LAK on r2SCAN geometries predicts that an O atom (bonded to 2 In, 1 Ga and 1 Zn; 3.58 Å from the defect) at interstitial H (charge -1; as a hydroxyl; nearest metals Zn at 2.4 Å, Ga at 2.5 Å, In at 2.5 Å, In at 2.8 Å and Ga at 3.2 Å) in amorphous InGaZnO4 of low density (5.53 g/cm³) (remark: such values missed their lab check; a learned potential made the glass; metals trap two of the electrons, and in HSE06 such forms are almost never as stable as charge +1; includes a lasting rearrangement of the glass; the sign means little, as η is near 1) has a ¹⁷O QCC (C_Q) of -2.00 MHz.